Simulation summary

r²SCAN+rVV10 run on C18H12CrN3O2 in P-1 finished: C 2p PDOS per atom integrated over occupied states = 2.7, normalized first moment of the occupied C 2p projected density of states about the VBM = -5.48 eV, O 2p PDOS per atom integrated over occupied states = 4.7, normalized first moment of the occupied O 2p projected density of states about the VBM = -4.32 eV
r²SCAN run on K5NaO3 in C2/m finished: K 3p PDOS per atom integrated over occupied states = 6.0, normalized first moment of the occupied K 3p projected density of states about the VBM = -13.41 eV, O 2p PDOS per atom integrated over occupied states = 5.4, normalized first moment of the occupied O 2p projected density of states about the VBM = -0.41 eV
r²SCAN+rVV10 run on C15H9BrClN2O3Re in P-1 finished: C 2p PDOS per atom integrated over occupied states = 2.6, normalized first moment of the occupied C 2p projected density of states about the VBM = -5.29 eV, O 2p PDOS per atom integrated over occupied states = 4.4, normalized first moment of the occupied O 2p projected density of states about the VBM = -5.79 eV, Br 4p PDOS per atom integrated over occupied states = 5.6, normalized first moment of the occupied Br 4p projected density of states about the VBM = -1.24 eV
r²SCAN+rVV10 run on HgC4N2H4Cl2 in C2/m finished: H 1s PDOS per atom integrated over occupied states = 0.7, normalized first moment of the occupied H 1s projected density of states about the VBM = -6.36 eV, Cl 3p PDOS per atom integrated over occupied states = 5.6, normalized first moment of the occupied Cl 3p projected density of states about the VBM = -1.56 eV
r²SCAN run on NiRh2Se4 (nickel rhodium selenide) in C2/m finished: Ni 3d PDOS per atom integrated over occupied states = 8.6, occupied Ni 3d band center relative to the Fermi level = -2.54 eV, Rh 4d PDOS per atom integrated over occupied states = 8.0, occupied Rh 4d band center relative to the Fermi level = -2.80 eV, Se 4p PDOS per atom integrated over occupied states = 4.4, occupied Se 4p band center relative to the Fermi level = -3.96 eV
r²SCAN+U run on Na3Ni(AsO4)(CO3) in P2_1/m finished: As 4p PDOS per atom integrated over occupied states = 1.2, normalized first moment of the occupied As 4p projected density of states about the VBM = -4.75 eV, O 2p PDOS per atom integrated over occupied states = 5.0, normalized first moment of the occupied O 2p projected density of states about the VBM = -2.82 eV
r²SCAN run on Sc-Mn-Cu compound Sc5MnCu4 in P4/mmm finished: Sc 3d PDOS per atom integrated over occupied states = 2.0, occupied Sc 3d band center relative to the Fermi level = -1.81 eV, Mn 3d PDOS per atom integrated over occupied states = 5.5, occupied Mn 3d band center relative to the Fermi level = -3.13 eV, Cu 3d PDOS per atom integrated over occupied states = 9.7, occupied Cu 3d band center relative to the Fermi level = -3.36 eV
r²SCAN+rVV10 run on C26H32N6NiO8 in P-1 finished: N 2p PDOS per atom integrated over occupied states = 3.3, normalized first moment of the occupied N 2p projected density of states about the VBM = -6.93 eV, H 1s PDOS per atom integrated over occupied states = 0.6, normalized first moment of the occupied H 1s projected density of states about the VBM = -6.60 eV, Ni 3d PDOS per atom integrated over occupied states = 8.3, normalized first moment of the occupied Ni 3d projected density of states about the VBM = -1.92 eV
r²SCAN run on Sc-Mg-Ru compound Sc5MgRu6 in Immm finished: Sc 3d PDOS per atom integrated over occupied states = 1.8, occupied Sc 3d band center relative to the Fermi level = -1.82 eV, Ru 4d PDOS per atom integrated over occupied states = 7.6, occupied Ru 4d band center relative to the Fermi level = -1.62 eV
r²SCAN+U run on Ba2ThPuO6 in C2/m finished: Ba 5p PDOS per atom integrated over occupied states = 5.9, normalized first moment of the occupied Ba 5p projected density of states about the VBM = -12.01 eV, Th 6d PDOS per atom integrated over occupied states = 1.5, normalized first moment of the occupied Th 6d projected density of states about the VBM = -3.40 eV, Th 5f PDOS per atom integrated over occupied states = 0.7, normalized first moment of the occupied Th 5f projected density of states about the VBM = -2.37 eV
r²SCAN run on ScZr7 in Fm-3m finished: Sc 3d PDOS per atom integrated over occupied states = 1.8, occupied Sc 3d band center relative to the Fermi level = -1.21 eV, Zr 4d PDOS per atom integrated over occupied states = 3.1, occupied Zr 4d band center relative to the Fermi level = -1.34 eV
r²SCAN run on Ti2InB2 (titanium indium boride) in Cmmm finished: B 2p PDOS per atom integrated over occupied states = 2.6, occupied B 2p band center relative to the Fermi level = -4.59 eV
r²SCAN run on Sc-Pt-Ag compound Sc4Pt3Ag in R-3m finished: Sc 3d PDOS per atom integrated over occupied states = 1.8, occupied Sc 3d band center relative to the Fermi level = -2.78 eV, Pt 5d PDOS per atom integrated over occupied states = 9.0, occupied Pt 5d band center relative to the Fermi level = -3.82 eV, Ag 4d PDOS per atom integrated over occupied states = 9.7, occupied Ag 4d band center relative to the Fermi level = -5.65 eV
r²SCAN run on CeAg2Sc2S6 (cerium silver scandium sulfide) in C2/m finished: S 3p PDOS per atom integrated over occupied states = 4.7, normalized first moment of the occupied S 3p projected density of states about the VBM = -2.39 eV
r²SCAN+rVV10 run on Rb4Tl3AgBr8 (rubidium thallium silver bromide) in R-3m finished: Rb 4p PDOS per atom integrated over occupied states = 6.0, normalized first moment of the occupied Rb 4p projected density of states about the VBM = -9.61 eV, Tl 6s PDOS per atom integrated over occupied states = 2.0, normalized first moment of the occupied Tl 6s projected density of states about the VBM = -3.24 eV, Tl 6p PDOS per atom integrated over occupied states = 0.8, Ag 4d PDOS per atom integrated over occupied states = 10
r²SCAN+U run on BiCdPuO6 (bismuth cadmium plutonium oxide) in P-31c finished: Bi 6s PDOS per atom integrated over occupied states = 1.8, normalized first moment of the occupied Bi 6s projected density of states about the VBM = -7.42 eV, Bi 6p PDOS per atom integrated over occupied states = 1.2, normalized first moment of the occupied Bi 6p projected density of states about the VBM = -3.68 eV, Cd 4d PDOS per atom integrated over occupied states = 9.9, normalized first moment of the occupied Cd 4d projected density of states about the VBM = -6.71 eV
r²SCAN run on Na2Nb2(P2O7)3 in P6_3/m finished: Nb 4d PDOS per atom integrated over occupied states = 2.5, normalized first moment of the occupied Nb 4d projected density of states about the VBM = -4.83 eV, P 3p PDOS per atom integrated over occupied states = 1.1, normalized first moment of the occupied P 3p projected density of states about the VBM = -5.25 eV, O 2p PDOS per atom integrated over occupied states = 5.0, normalized first moment of the occupied O 2p projected density of states about the VBM = -2.89 eV
r²SCAN run on RaPb2BrF5 in P4/nmm finished: Pb 6s PDOS per atom integrated over occupied states = 1.9, normalized first moment of the occupied Pb 6s projected density of states about the VBM = -5.13 eV, Pb 6p PDOS per atom integrated over occupied states = 0.8, normalized first moment of the occupied Pb 6p projected density of states about the VBM = -3.10 eV, Br 4p PDOS per atom integrated over occupied states = 5.5, normalized first moment of the occupied Br 4p projected density of states about the VBM = -0.63 eV
r²SCAN+rVV10 run on C18H8O2S2 in P21/c finished: S 3p PDOS per atom integrated over occupied states = 3.6, normalized first moment of the occupied S 3p projected density of states about the VBM = -4.44 eV
r²SCAN run on Gd8Rh5C12 (gadolinium rhodium carbide) in C2/m finished: Gd 5d PDOS per atom integrated over occupied states = 1.9, occupied Gd 5d band center relative to the Fermi level = -3.43 eV, Gd 4f PDOS per atom integrated over occupied states = 7.1, occupied Gd 4f band center relative to the Fermi level = -5.17 eV, Rh 4d PDOS per atom integrated over occupied states = 8.2, occupied Rh 4d band center relative to the Fermi level = -2.63 eV
r²SCAN run on Zr-Ti-Ga compound Zr3TiGa2 in Cmmm finished: Ga 4p PDOS per atom integrated over occupied states = 2.4, occupied Ga 4p band center relative to the Fermi level = -2.23 eV
r²SCAN+rVV10 run on Sr3TaP3O in Pnma finished: Ta 5d PDOS per atom integrated over occupied states = 3.5, normalized first moment of the occupied Ta 5d projected density of states about the VBM = -2.76 eV, P 3p PDOS per atom integrated over occupied states = 4.5, normalized first moment of the occupied P 3p projected density of states about the VBM = -1.38 eV, O 2p PDOS per atom integrated over occupied states = 5.0, normalized first moment of the occupied O 2p projected density of states about the VBM = -4.62 eV
r²SCAN+rVV10 run on Ba3ScSb3 in P21/c finished: Ba 5p PDOS per atom integrated over occupied states = 6.0, normalized first moment of the occupied Ba 5p projected density of states about the VBM = -13.26 eV, Sc 3d PDOS per atom integrated over occupied states = 1.8, normalized first moment of the occupied Sc 3d projected density of states about the VBM = -1.01 eV, Sb 5s PDOS per atom integrated over occupied states = 1.7, normalized first moment of the occupied Sb 5s projected density of states about the VBM = -7.82 eV
r²SCAN run on Ba-Mg-In compound Ba6Mg5In in Immm finished: Ba 5p PDOS per atom integrated over occupied states = 6.0, occupied Ba 5p band center relative to the Fermi level = -14.21 eV, In 5s PDOS per atom integrated over occupied states = 1.7, occupied In 5s band center relative to the Fermi level = -4.95 eV, In 5p PDOS per atom integrated over occupied states = 3.3, occupied In 5p band center relative to the Fermi level = -0.84 eV